Simulation summary

formula, space group, theory, remark, magnetic moment per atom [μB/atom]
Sm-Ag-Cd compound SmAg₄Cd₂, I4/mmm, r2SCAN meta-GGA, 4f moments left out, 0.00
CrP₂O₇, P2₁, r2SCAN+U, -, 0.20
Hg₂InBr (mercury indium bromide), Cmcm, r2SCAN+rVV10, -, 0.00
Ba5In4Bi5, P4nc, r2SCAN+rVV10, -, 0.00
Zr₁₀ReSb₅ (zirconium rhenium antimonide), I422, r2SCAN meta-GGA, -, 0.00
In₁₈Mo₂SeO₃₆, P3̄, HSE06 hybrid DFT, -, 0.00
MnCo2, P-3m1, r2SCAN meta-GGA, -, 2.41
LiFeP (lithium iron phosphide), P4/nmm, DFT (PBEsol), -, 0.00
AcMg9Ag2, I41/amd, r2SCAN meta-GGA, -, 0.00
Sc2Co, I4/mcm, r2SCAN meta-GGA, -, 0.00
BaGeTeO₆, P6̄c2, r2SCAN meta-GGA, -, 0.00
Sc₇AsS₅, Cmcm, r2SCAN+rVV10, the magnetic order is undecided, 0.05
Na₂AgGdBr₆ (sodium silver gadolinium bromide), C2, r2SCAN+rVV10, the magnetic order is undecided, 0.70
MgCdTeS, R3m, r2SCAN+rVV10, -, 0.00
HoNiHg, Cmcm, r2SCAN meta-GGA, 4f moments left out, 0.00
Ni7Ru, Fm-3m, OFR2, -, 0.64
PbZrO4, Pnc2, r2SCAN meta-GGA, -, 0.00
ZrTiC (zirconium titanium carbide), Imma, r2SCAN meta-GGA, -, 0.00
Cu₄S₃I, Pmn2₁, r2SCAN+rVV10, -, 0.00
NiCo8Rh15S32, C2/m, HSE06 hybrid DFT, the magnetic order is undecided, 0.02
Hf2NbTl, Cmcm, r2SCAN meta-GGA, -, 0.00
rock-salt magnesium selenide, Fm3̄m, r2SCAN meta-GGA, -, 0.00
MnFe₃O₅ (manganese iron oxide), Cmcm, r2SCAN+U, the magnetic order is undecided, 0.00
Bi2FeAlO6, Pc, r2SCAN meta-GGA, -, 0.00
Co₃H (cobalt hydride), P6₃/mmc, r2SCAN meta-GGA, -, 1.26
Zr-Ni-Ga compound Zr₆NiGa₂, P6̄2m, r2SCAN+rVV10, the magnetic order is undecided, 0.07
LiBeSb, P63mc, r2SCAN+rVV10, -, 0.00
SrRh₄As₃ (strontium rhodium arsenide), Pnma, r2SCAN meta-GGA, -, 0.00
YNi2Ga5, Immm, DFT (PBEsol), -, 0.00
BaSi₆N₈, Imm2, r2SCAN meta-GGA, -, 0.00
CaGe2O5, P-1, r2SCAN meta-GGA, -, 0.00
MnRhAs, P-62m, r2SCAN meta-GGA, -, 0.00